crystal & space group & theory & calculated electronic band gap E_g with SOC included [eV] \\
\hline
Rb₂CmCl₅ & Pnma, No. 62 & r2SCAN+rVV10 & 3.65 \\